With r2SCAN+rVV10, we obtain for Cs3LaPm2Te6 [C2/m] an effective electron mass in the b direction of 0.45 mₑ, an electron m* (∥ a) of 0.45 mₑ and an effective mass of electrons along the ab-plane normal of 0.63 mₑ.
Calculations on C12H22Cl2CoN2O12 [P-1] with r2SCAN+U+rVV10 yield an electron effective mass at 10° from the b axis of 10 mₑ and a me* (32° from [1−10]) of 15 mₑ.
With r2SCAN+U, we obtain for CaCrO(AsO4) [P212121] a c-axis electron effective mass of 2.5 mₑ, an effective electron mass in the b direction of 2.7 mₑ and an electron m* (∥ a) of 9.3 mₑ.
With r2SCAN, we obtain for Pb4Ti3TeO13 [R3m] an electron mass m* in the basal (ab) plane of 0.34 mₑ and a c-axis electron effective mass of 0.40 mₑ.